Computed values

compound  case  theory  ZPE(TS) − ZPE(adsorbed state) [eV]  ZPE contribution to the saddle-point energy relative to the separated reactants [eV]  zero-point vibrational energy (ZPVE) correction to the adsorption energy of the reactant before it reacts [eV]  change in the product's energy relative to the separated reactants on including ZPE [eV]
clean Ge(111)-2×2 with adatoms  reaction GaCl3(g) → GaCl2* + Cl* (dissociative adsorption; GaCl2 goes to the Ge rest atom and Cl to the Ge adatom) at an adatom and the nearest rest atom (bare Ge and bare Ge), 1.66 nm² cell  r2SCAN+rVV10  0.00  0.02  0.02  0.02